DFT results

## wurtzite AlN in P63mc, C on N's site next to Y on Al's site, charge +3, C1 symmetry
HSE06 at r2SCAN's lattice results
remark: the structure may be metastable in r2SCAN
bond length C-N (at the defect): 1.369 Å